{"compound": "CaMgSn6", "space_group": "P4/mmm", "method": "HISS", "average DOS within approximately ±0.4 eV of the Fermi level [states/eV per atom]": 0.376}
{"compound": "ordered Hf0.8Zr0.2Se1.6Te0.4", "system": "two-dimensional (2D) nanosheet", "method": "GGA-PBEsol", "a-axis length [angstrom]": 3.716, "b lattice parameter [angstrom]": 16.39, "z_max − z_min of the atomic positions [angstrom]": 3.740}
{"compound": "NbPtGe", "space_group": "Pnma", "method": "r²SCAN", "volume [A^3/atom]": 16.0}
{"compound": "KNaCu2Te2", "space_group": "P-3m1", "system": "(11-20) surface, 4.4 Å film", "method": "HISS", "computed E_gap [eV]": 3.13}